Computed values

Calculations on an O atom (of a hydroxyl; neighbours Ga at 1.99 Å (which has 5 O), In at 2.25 Å (6 O), In at 2.28 Å (6 O); H at 1.008 Å; 1.01 Å from the defect) at interstitial H (charge +1; as a hydroxyl; nearest metals In at 2.6 Å, In at 2.6 Å, Ga at 2.6 Å, Ga at 2.7 Å and In at 3.0 Å) in amorphous In-Ga-Zn oxide (In:Ga:Zn = 3:2:1) (1 eV broadening, energy scale calibrated to ZnO's measured peak) with r2SCAN with a full core hole (remark: not checked against measurements; a learned potential made the glass) yield an oxygen K-edge photoabsorption cross section at peak 1 of 2 of 0.82 Mb and an oxygen K-edge photoabsorption cross section at peak 2 of 2 of 1.16 Mb.
With LAK with a full core hole on r2SCAN geometries, we obtain for an O atom (neighbours Ga at 1.82 Å (which has 4 O), Zn at 1.95 Å (4 O), In at 2.02 Å (6 O), In at 2.61 Å (6 O); 3.82 Å from the defect) at an O vacancy (charge +2; the missing O was bonded to 1 In, 1 Ga and 1 Zn; nearest metals Zn at 2.3 Å, In at 3.3 Å, Ga at 3.3 Å and In at 3.6 Å) in low-density amorphous InGaZnO<sub>4</sub> (4.75 g/cm³) (1 eV broadening applied, energy calibrant: measured ZnO peak) (remark: not checked against measurements; a learned potential made the glass) an oxygen K-edge photoabsorption cross section at peak 1 of 5 of 0.70 Mb, an oxygen K-edge photoabsorption cross section at peak 2 of 5 of 0.83 Mb, an O K-edge NEXAFS cross section at the 3rd of 5 maxima of 0.89 Mb, a peak absorption cross section σ<sub>peak</sub> at the oxygen K edge (4th peak out of 5) of 0.36 Mb and a peak absorption cross section σ<sub>peak</sub> at the oxygen K edge (5th peak out of 5) of 0.46 Mb.
With r2SCAN with a full core hole, we obtain for an O atom (neighbours Zn at 1.96 Å (which has 4 O), Zn at 1.97 Å (4 O), Zn at 1.99 Å (4 O), Zn at 2.04 Å (4 O)) in amorphous In-Zn oxide (In:Zn = 1:2) (defect-free, quenched sample 2, rearranged to a lower form, 1 eV broadening, energy scale calibrated to ZnO's measured peak) (remark: not checked against measurements; a learned potential made the glass) an oxygen K-edge photoabsorption cross section at peak 1 of 2 of 1.13 Mb and an oxygen K-edge photoabsorption cross section at peak 2 of 2 of 0.59 Mb.
With r2SCAN with half a core hole, we obtain for an O atom (of a hydroxyl; neighbours Zn at 2.07 Å (which has 4 O), In at 2.12 Å (5 O); H at 0.974 Å; 0.97 Å from the defect) at interstitial H (charge +1; as a hydroxyl; nearest metals Zn at 2.4 Å, Zn at 2.5 Å, In at 2.6 Å, Ga at 2.6 Å and In at 2.7 Å) in amorphous In-Ga-Zn oxide (In:Ga:Zn = 1:3:2) (1 eV broadening, energy scale calibrated to ZnO's measured peak) (remark: not checked against measurements; a learned potential made the glass) an O K-edge peak absorption cross section (single peak) of 2.02 Mb.